Computed values

- Co5 Mg1 Ni1 O12 (space group P1, No. 1): r2SCAN+U+rVV10 mean electron mass 13.00 electron masses
- In2 Mg1 Sn1 (space group P4mm, No. 99), 119Sn Mössbauer effect: DFT-r2SCAN isomer shift against CaSnO3 or SnO2 (Sn) 2.66 mm/s, quadrupole splitting (Sn) 0.31 mm/s, field gradient Vzz (Sn) -3.70 ×10²¹ V/m², field gradient's asymmetry (Sn) 0.00
- Mg1 O6 Pt1 Y2 (space group R3, No. 146): DFT-r2SCAN nearest neighbours (Mg–O) 2.02 Å, nearest neighbours (Pt–O) 2.02 Å, nearest neighbours (Y–O) 2.23 Å
- ScHf3Ni4 (space group Pm): DFT-r2SCAN states at the Fermi level per eV per atom of its element (Sc 3d) 0.71, states at the Fermi level per eV per atom of its element (Hf 5d) 0.84, states at the Fermi level per eV per atom of its element (Ni 3d) 0.28
- Co1 O4 Sn1 Zn1 (space group Imma, No. 74): r2SCAN+U shifted to the HSE06 gap calculated onset above band gap 1.30 eV, onset of direct absorption at 10 per μm 4.36 eV, direct absorption at 589 nm 0.00 per μm, efficiency of an ideal solar cell 0.5 μm thick by direct absorption 2.2 %
- H7 Yb1 Zr2 (space group I4mm, No. 107): DFT-r2SCAN reflectance (450 nm) 38 %, reflectance (550 nm) 38 %, reflectance (633 nm) 44 %, reflectance (650 nm) 45 %
- wolframite-type MgMoO$_4$ (space group P2/c, No. 13): DFT-r2SCAN field gradient Vzz (Mg) 0.55 ×10²¹ V/m², field gradient's asymmetry (Mg) 0.44, quadrupole coupling size (Mg) 2.65 MHz, highest NQR line (Mg) 0.767 MHz, field gradient Vzz (Mo) -10.3 ×10²¹ V/m², field gradient's asymmetry (Mo) 0.99
- Au1 H1 Se2 (space group C2/m, No. 12): r2SCAN+rVV10 states at Fermi level with spin-orbit coupling 0.03 per eV per atom
- Cs1 O5 Os1 Sr2 (space group Immm, No. 71): r2SCAN shifted to the HSE06 gap refractive index at long wavelengths 2.17, electronic permittivity 4.72, refractive index at 589 nm 2.36, birefringence at long wavelengths 0.294, birefringence at 589 nm 0.578, onset of direct absorption at 1 per μm 2.67 eV
- V5Si4 (space group P41212): DFT-r2SCAN net moment 0.2 μB per atom
- Cu1 K1 P2 S5 (space group P2$_1$/c, No. 14): DFT-r2SCAN mean Bader basin volume (K) 22.2 Å³, mean Bader basin volume (Cu) 14.1 Å³, mean Bader basin volume (P) 11.2 Å³, mean Bader basin volume (S) 30.0 Å³
- In3 Y8 Zn1 (space group P6$_3$mc, No. 186): DFT-r2SCAN bulk modulus 56 GPa